Simulation summary

1. SrCaPt₂Ga (Imm2, #44): HSEsol average volume per atom 22 Å3/atom